First-principles data

Ti4N4At3Br in Fmm2, no. 42 was studied in rVV10 (remark: without LO-TO splitting), where its highest zone-center phonon frequency equals 734 cm⁻¹.

Within HSE06 hybrid DFT, ZrCo2P2 in P-3m1, no. 164 is found to have a calculated band gap of 0.00 eV.